Compound & Space group & Method & Remark & Result \\
\hline
AlFe$_{6}$Ge & R$\bar{3}$m & r²SCAN & - & site magnetic moment (max.) 2.68 Bohr magnetons; saturation magnetisation μ_0M_s 1.78 T; magnitude of the spin polarization at the Fermi level 62 %; energy by which FM order is favored over the best competing order 29 meV per magnetic atom \\
CuTiO3 & P-1 & r2SCAN+U & - & site magnetic moment (max.) 0.71 Bohr magnetons; saturation magnetisation μ_0M_s 0.00 T; energy by which FM order is favored over the best competing order -5 meV per magnetic atom \\
Ni$_{2}$Ba$_{3}$O$_{7}$ & I4/mmm & r²SCAN & the magnetic order is undecided & site magnetic moment (max.) 0.75 Bohr magnetons; saturation magnetisation μ_0M_s 0.11 T; magnitude of the spin polarization at the Fermi level 57 %; energy by which FM order is favored over the best competing order -0.1 meV per magnetic atom \\
Sn$_{8}$Cd$_{7}$NbSb$_{8}$As$_{8}$ & P1 & r2SCAN+rVV10 & - & site magnetic moment (max.) 1.15 Bohr magnetons; saturation magnetisation μ_0M_s 0.00 T; magnitude of the spin polarization at the Fermi level 0.00 %; energy by which FM order is favored over the best competing order -18 meV per magnetic atom \\
TaZr$_{8}$Si$_{7}$O$_{32}$ & I$\bar{4}$ & PBE0 & the magnetic order is undecided & site magnetic moment (max.) 0.30 Bohr magnetons; saturation magnetisation μ_0M_s 0.02 T \\
Mo$_{16}$Y$_{15}$LaO$_{48}$ & Cm & r2SCAN+U & - & site magnetic moment (max.) 1.67 Bohr magnetons; saturation magnetisation μ_0M_s 0.00 T; energy by which FM order is favored over the best competing order -60 meV per magnetic atom \\
V$_{3}$NbO$_{8}$ & Cm & r2SCAN+U & - & site magnetic moment (max.) 1.38 Bohr magnetons; saturation magnetisation μ_0M_s 0.00 T; energy by which FM order is favored over the best competing order -2 meV per magnetic atom \\
Ti3Co2In3 & P-62m & r²SCAN & - & site magnetic moment (max.) 1.27 Bohr magnetons; saturation magnetisation μ_0M_s 0.00 T; magnitude of the spin polarization at the Fermi level 0.00 % \\
Sn$_{2}$MnI$_{6}$ & C2/m & r2SCAN+U+rVV10 & the magnetic order is undecided & site magnetic moment (max.) 4.63 Bohr magnetons; saturation magnetisation μ_0M_s 0.00 T; energy by which FM order is favored over the best competing order 0.0 meV per magnetic atom \\
NbCr$_{7}$Mg$_{16}$N$_{24}$ & Pm & r²SCAN & the magnetic order is undecided & site magnetic moment (max.) 0.92 Bohr magnetons; saturation magnetisation μ_0M_s 0.14 T \\
Cu24Ti4Mo3ReSe32 & I-42m & r²SCAN & the magnetic order is undecided & site magnetic moment (max.) 0.60 Bohr magnetons; saturation magnetisation μ_0M_s 0.01 T; magnitude of the spin polarization at the Fermi level 51 %; energy by which FM order is favored over the best competing order 0.0 meV per magnetic atom \\
Ga$_{3}$Hf$_{5}$ & P6$_{3}$/mcm & r2SCAN+rVV10 & the magnetic order is undecided & site magnetic moment (max.) 0.15 Bohr magnetons; saturation magnetisation μ_0M_s 0.06 T; magnitude of the spin polarization at the Fermi level 0.00 % \\